compound & space group & method & formation energy [eV per atom] \\
\hline
Na$_4$Ni$_5$O$_{10}$ & P-1 & r²SCAN+U & -1.28 \\
KTlHgF6 & P312 & r2SCAN & -2.09 \\
La$_6$RhAg$_2$C & P2$_1$/c & r2SCAN & -0.31 \\
Li4RhGeO6 & C2 & r2SCAN & -1.86 \\